1. triclinic SrPbLa₂Ni₂Ru₂O₁₂ (space group P1, no. 1): r2SCAN mean atomic volume 12.2 Å^3/atom
2. As2TeS2 (space group Pnn2): r2SCAN formation energy -0.11 eV atom⁻¹
3. tetragonal FeAl₄N₅ (space group I4̄, no. 82): r2SCAN net spin moment 0.00 μB/atom
4. rhombohedral Ga₃Rh₅O₁₂ (space group R3, no. 146): r2SCAN net spin moment 0.00 μB/atom
5. orthorhombic La₅Zn₂O₂ (space group Ima2, no. 46): Meep, on r2SCAN+rVV10 wire-grid polarizer extinction ratio at 248 nm 14.1 dB, WGP transmittance at 248 nm 40 %
6. tetragonal MgGeTeO₆ (space group P4₂nm, no. 102), temperature: 300: r2SCAN r2SCAN-BTE phonon thermal conductivity at 300 K, maximised over all directions 26.99 W/m-K, isotope-pure κ_ph at T = 300 K, averaged over directions (BTE, r2SCAN) 24.80 W/m-K, four-phonon contribution to the total scattering rate of heat-carrying phonons at 300 K (BTE, r2SCAN) 2.3 %, κ-weighted median phonon MFP (r2SCAN, BTE, 300 K) 96.0 nm, aa component of the lattice thermal conductivity tensor at 300 K (BTE with r2SCAN force constants) 22.52 W/m-K, lattice contribution to the thermal conductivity along b at 300 K (Boltzmann transport, r2SCAN meta-GGA) 22.52 W/m-K
7. β-selenium dioxide (space group Pmc2₁, no. 26): DD-RSH-CAM with spin-orbit coupling theoretical bandgap difference (lowest direct − fundamental, DD-RSH-CAM) 0.20 eV
8. cubic Cu(CO)(PF₆) (space group P2₁3, no. 198), element: O: BSE on r2SCAN BSE depth of the lowest-energy O K-edge XAS peak below the CBM 7.3 eV, X-ray linear dichroism (XLD) at the oxygen K edge 0.00 Mb
9. trigonal Na₁₃Sc₂As₃ (space group P3̄m1, no. 164), spin-orbit: if heavy: r2SCAN line resistivity at 8 nm linewidth and 300 K (square cross-section, r2SCAN with any spin-orbit coupling correction) 19.0 μΩ-cm
10. hexagonal YInAl (space group P6₃/mmc, no. 194): r2SCAN shear elastic modulus 47 GPa, Young's modulus E 115 GPa
11. cubic Sc₄Os₇Ge₆ (space group Im3̄m, no. 229): r2SCAN formation energy -0.48 eV atom⁻¹
12. perovskite strontium germanate: HSE06 formation energy -2.27 eV atom⁻¹
13. tetragonal ZnBeS₂ (space group P4̄m2, no. 115): G0W0 from r2SCAN (with r2SCAN's spin-orbit coupling added) theoretical lowest direct energy gap at the G0W0 level including spin–orbit interaction 4.74 eV, theoretical offset of the smallest direct gap above the band gap in G0W0 with SOC 0.12 eV
14. trigonal Lu₅BiPtSn₅O₂₁ (space group P3̄m1, no. 164): r2SCAN bulk modulus K 193 GPa
15. Zn4Se3S (space group P-43m), (210) surface: r2SCAN E_surf 0.77 J/m²
16. Gd2AlSbO7 (space group Imma): r2SCAN bulk modulus K 193 GPa
17. Mn2TiO6 (space group C2/m): r2SCAN+U shear elastic modulus 81 GPa, Young's modulus E 212 GPa
18. NaCaPbInSe4 (space group Imma), (001) surface: r2SCAN E_surf 0.33 J/m²
19. cubic TaO₂Br (tantalum dioxybromide) (space group Im3̄, no. 204): r2SCAN formation energy -2.46 eV atom⁻¹
20. tetragonal inverse spinel magnesium orthostannate: HSE06 theoretical E_gap 4.75 eV
21. monoclinic CsBaCdGaTe₄ (space group C2/c, no. 15): HSE06 net spin moment 0.00 μB/atom
22. hexagonal CsMgH₃ (space group P6₃/mmc, no. 194): r2SCANh formation energy -0.34 eV atom⁻¹
23. orthorhombic BaWO₃F₂ (space group Ama2, no. 40): HSE06 net spin moment 0.00 μB/atom
24. hexagonal MoB₂S₄ (space group P6̄m2, no. 187): HSE06, on the structure from r2SCAN+rVV10, of the electrons alone, at long wavelengths n_HSE06 2.842, HSE06-calculated refractive-index anisotropy Δn 1.024
25. monoclinic Sn₃W₂O₉ (space group P2₁/c, no. 14): r2SCAN formation energy -1.87 eV atom⁻¹
26. CuAu5S4 (space group I-4): a learned potential, on a structure that the potential relaxed and DFT didn't mean atomic volume of the structure optimised with a machine-learned potential and not with DFT 23.00 Å^3/atom, formation energy from a machine-learning potential on its own relaxed structure without DFT relaxation 0.152 eV atom⁻¹, MLIP energy above competing phases (MLIP-relaxed structure, no DFT relaxation) 203 meV/atom
27. tetragonal Sr₂GaIrAsO₃ (space group P4/nmm, no. 129): PBEsol mass per unit volume 7.61 g/cm³, energy relative to competing phases 44 meV/atom, DOS at E_F 0.17 per eV per atom
28. orthorhombic PtTiO₄ (space group Cmmm, no. 65): r2SCAN+U, quasi-harmonic to first order average Grüneisen parameter at 300 K (r2SCAN+U) 1.12, (∂p/∂T)_V (300 K, r2SCAN+U) 3.13 MPa/K
29. rhombohedral HfMnNi₄Ga₂ (space group R3̄m, no. 166): r2SCAN, with independent particles thin-film extinction coefficient (k) at λ = 193 nm 2.02, 193 nm refractive index (RI) of the film 1.57, thickness for OD 3 at 193 nm 54 nm
30. monoclinic Hg₃WO₄ (space group C2/c, no. 15), temperature: 600, bands: hse06, carriers: holes, doping: 19: r2SCAN's bands fitted to HSE06's (with spin-orbit coupling) energy gap E_g of the band structure used, at the HSE06+SOC level 1.77 eV
31. tetragonal K₂Ag (space group I4/mcm, no. 140), no spin: r2SCAN mean atomic volume 44.3 Å^3/atom
32. monoclinic Hf₂Ti₃GeO₁₂ (space group Pc, no. 7): HSE06 theoretical E_gap 4.67 eV